Calculated properties

With r²SCAN+U, we obtain for Co4B6O13 in I-43m, no. 217 a maximum on-site magnetic moment of 2.52 μ_B, a magnetic polarization J of 0.00 T and an energy advantage of parallel spin alignment over the best alternative arrangement of -13 meV per magnetic atom. Calculations on Sn(NO3)2 in P213, no. 198 with r²SCAN+rVV10 yield a mass density of 3.45 g/cm^3, an E_hull (compound itself excluded from the hull) of 234 meV per atom and a crystal binding energy relative to isolated atoms of 3.92 eV per atom.